Calculated properties

## amorphous SiO2/largely crystalline HfO2 with an oxide layer of 75% Sn and 25% Sc
r2SCAN results
remark: a learned potential made the glass
threshold-voltage change (ΔVTH): -0.063 V
added thickness: 2.643 Å
energy relative to the crystalline oxide, normalised per cation: 0.592 eV

## tetragonal Hf2Si(211)/cubic GaN(110) interface
r2SCAN+rVV10 results
d_min (film–substrate): 1.82 Å
potential step due to the interface dipole: -0.02 eV

## hexagonal Nb4AlC3(0001)/hexagonal Cd(0001) interface
r2SCAN+rVV10 results
work of separation per unit area: 2.69 J/m²
d_min (film–substrate): 2.83 Å
contact potential difference Φ(Nb4AlC3) − Φ(Cd): 0.74 eV

## cubic HfO2(110)/cubic NbFeSb(110) interface
r2SCAN+rVV10 results
work of separation per unit area: 1.87 J/m²
d_min (film–substrate): 1.99 Å
potential step due to the interface dipole: -2.42 eV

## Si(100) contacted by LuSi, with interfacial Pt
r2SCAN with HSE06 band edges results
remark: this method failed its lab check
Ec − EF at the interface: 0.37 eV
EF − Ev at the interface: 0.75 eV

## Mg3In on Al2O3
r2SCAN with HSE06 band edges results
remark: a learned potential made the glass; doubtful
EF − Ev at the interface: 4.859 eV

## cubic Ti3AlN(111)/monoclinic SnNb2O6(100) interface
r2SCAN+rVV10 results
d_min (film–substrate): 2.00 Å
potential step due to the interface dipole: 0.97 eV

## monolayer SnO on AuIn2(111)
r2SCAN+rVV10 results
unrelaxed work of separation W_sep: 0.443 J/m²
interface distance d: 2.746 Å
work function Φ of the contact: 4.166 eV
sheet-induced vacuum level shift: -0.315 eV